Simulation summary

RbAuS (space group Cmcm) / PET-OMat-S (machine-learned potential) (remark: doubtful: it relaxed to a cell whose proportions differ from the given one's by over 8%) / ΔH_f -0.8 eV atom⁻¹
Mg3Zn3S2Te2Se2 (space group Cm) / vdW-DF2 / ΔH_f -1.0 eV atom⁻¹
Ti4PdAu (space group Cmmm) / PET-OMat-S (machine-learned potential) / ΔH_f -0.4 eV atom⁻¹
Sr5SeS3Te (space group Cm) / r2SCAN+D4 (remark: doubtful: it includes the strain energy of another functional's geometry) / ΔH_f -2.4 eV atom⁻¹
CaYPt2 (space group Amm2) / PET-MAD-S 1.6 (machine-learned potential) / ΔH_f -1.2 eV atom⁻¹
Mg2WRh3 (space group P4/mmm) / SOGGA / ΔH_f -0.3 eV atom⁻¹
Sr3TaVO8 (space group R3m) / HSE06 / ΔH_f -3.0 eV atom⁻¹
Ba3Zn2P4 (space group C2/m) / LDA (remark: doubtful: it includes the strain energy of another functional's geometry) / ΔH_f -0.9 eV atom⁻¹
Hg4SSe2Te (space group R3m) / MS1 / ΔH_f -0.2 eV atom⁻¹
LiCuTe (space group F-43m) / SG4 / ΔH_f -0.4 eV atom⁻¹
Rb2KTlBr4 (space group P2/m) / LDA / ΔH_f -1.7 eV atom⁻¹
CsAgTe (space group P-6m2) / LDA / ΔH_f -0.7 eV atom⁻¹
InGa4As5 (space group Imm2) / r2SCAN / ΔH_f -0.4 eV atom⁻¹
Ti2Ni2Cu2InAl (space group P-4m2) / PBEsol / ΔH_f -0.4 eV atom⁻¹
Cu2GaAlSeS3 (space group P1) / PET-OMat-S (machine-learned potential) / ΔH_f -0.7 eV atom⁻¹
Ti6Mn3TlIn2 (space group Cmmm) / LDA / ΔH_f -0.3 eV atom⁻¹
AgHg2GaTe4 (space group I-42m) / SG4 / ΔH_f -0.2 eV atom⁻¹
Pb3PO4F3 (space group P1) / SevenNet-0 (machine-learned potential) / ΔH_f -2.1 eV atom⁻¹
SrGa2S2Se2 (space group Cccm) / HSE06 / ΔH_f -1.3 eV atom⁻¹
AsP3Te6 (space group Cm) / r2SCAN+D3(BJ) / ΔH_f 0.1 eV atom⁻¹
Sc2AgZn (space group P4/mmm) / HSE06 (remark: doubtful: it includes the strain energy of another functional's geometry) / ΔH_f -0.3 eV atom⁻¹
RaAlO6I (space group P312) / r2SCAN / ΔH_f -1.9 eV atom⁻¹
ZrMo2CN2 (space group I4mm) / RPA@r2SCAN / ΔH_f -0.6 eV atom⁻¹
TiReSi (space group P-62m) / BEEF-vdW / ΔH_f -0.7 eV atom⁻¹
V2CGe (space group C2/m) / r2SCAN / ΔH_f -0.5 eV atom⁻¹
Mg3PtSi3Ge2 (space group P-62m) / r2SCAN-L / ΔH_f -0.1 eV atom⁻¹
KInO2 (space group P63/mmc) / WC / ΔH_f -1.7 eV atom⁻¹
RaMg2SeS2 (space group Immm) / LDA (remark: doubtful: it includes the strain energy of another functional's geometry) / ΔH_f -1.7 eV atom⁻¹
RbKPdBrCl3 (space group Pm) / HSE06 / ΔH_f -1.5 eV atom⁻¹
Cd2Be2SSe3 (space group Amm2) / HSE06 / ΔH_f -0.8 eV atom⁻¹
Ca2La2Ir (space group P4/mmm) / PBEsol / ΔH_f -0.3 eV atom⁻¹
AlFeB2O6 (space group R-3) / r2SCAN (remark: not the ground state) / ΔH_f -2.5 eV atom⁻¹